First-principles data

Hf(NCO)3 → Hf(NCO)2 + NCO (gas phase) by B2GP-PLYP-D3(BJ)//ωB97X-D3(BJ) (remark: not checked against measurements) => bond dissociation energy at 0 K 5.45 eV
MgCl2(10-14) surface, reaction Mg(OiPr)2* → Mg vacancy + Mg(OiPr)2(g) at a top Mg atom (originally bonded to 5 Cl), 1.56 nm² surface cell by rev-vdW-DF2//r2SCAN+rVV10 (remark: not checked against measurements) => desorption energy of the etch product 4.03 eV
amorphous Si3N4 film surface with NH2 and NH site densities of 4.3 and 4.3 nm⁻², respectively, reaction N-H* + TiCl4 → N-TiCl3* + HCl at a full inhibitor layer of acetic acid (bound by AcOH + NH2* → C2H3O2* + NH3; 4.3 per nm²), less one molecule per cell,, at a gas pressure of 10 Pa, in a 1.16 nm² simulation cell by transition-state theory on r2SCAN+rVV10 (remark: not checked against measurements; its edge-sharing tetrahedra may be unusually reactive; one patch of a glass that a learned potential made; the slab has a lower form; with estimated vibrations) => Arrhenius activation energy of the reaction from the adsorbed state (250 °C) 1.28 eV, log10 of the prefactor of the reaction from the adsorbed state in s⁻¹ (250 °C) 13.1, log10 of the rate constant of the reaction from the adsorbed state in s⁻¹ (250 °C) 0.8, log10 of the reverse rate constant in s⁻¹ (250 °C) 10.4, log10 of the reaction probability per collision (250 °C) -2.5
amorphous In-Ga-Zn oxide (In:Ga:Zn = 1:4:1), Ga atom (bonded to 5 O at 1.87 to 2.15 Å), defect-free, quenched sample 1 by HSE06 on r2SCAN geometries (remark: such values missed their lab check; a learned potential made the glass) => quadrupole coupling C_Q of ⁷¹Ga 15.1 MHz
(2×2)-O/Ru(0001) with 1/4 ML of O at hcp sites, reaction H2O → OH* + H* (dissociative adsorption), 1.01 nm² surface cell by r2SCAN+rVV10 => zero-point correction to the activation barrier (from the adsorbed state) -0.11 eV, zero-point correction to the transition-state energy (relative to the separated reactants) -0.01 eV, zero-point correction to the adsorption energy before reaction 0.10 eV, zero-point correction to the reaction energy (from the separated reactants to the product) 0.03 eV
amorphous In-Ga oxide (In:Ga = 1:1), O atom (bonded to 3 In and 1 Ga; 3.06 Å from the defect) at an O vacancy holding two H (charge +2; as one H on metal and a hydroxyl; the missing O was bonded to 1 In and 2 Ga; nearest metals Ga at 1.6 Å, In at 2.1 Å, Ga at 2.7 Å, Ga at 3.0 Å and In at 3.2 Å) by r2SCAN meta-GGA (remark: such values missed their lab check; a learned potential made the glass) => quadrupole coupling C_Q of ¹⁷O -4.05 MHz, field-gradient asymmetry η 0.28
ScAl3 (Pm-3m), bound S–vacancy pair, with the vacancy on the Sc site, by RPBE on rescaled r2SCAN geometries (remark: not checked against measurements) => log10 of the vacancies per host atom needed to trap half of the S (100 °C) -23.4, log10 of the vacancies per host atom needed to trap half of the S (400 °C) -13.1, log10 of the vacancies per host atom needed to trap half of the S (800 °C) -8.3
a free-standing (001) film of 6 cation layers cut from monoclinic (P21/c) ZrO2, with 1 NH3 taken up on each face per 27 Å² cell by r2SCAN+rVV10 (remark: not checked against measurements) => surface energy (mean of both faces, relative to the crystal and free NH3 at 0 K) 0.92 J/m2, energy relative to the bulk monoclinic (P21/c) phase and free NH3 at 0 K 257.7 meV per cation, energy change from the bare film (per NH3 taken up, negative if favorable) -1.512 eV